Simulation summary

When ordered Ga$_{0.5}$Al$_{0.5}$BN$_2$ in Cm, monoclinic (+3% [001] uniaxial strain) is calculated with MACE-MPA-0 (machine-learned potential), the total energy per atom referenced to zero strain is 8.823 meV per atom and the uniaxial stress (+ tensile, − compressive) is 11.28 GPa.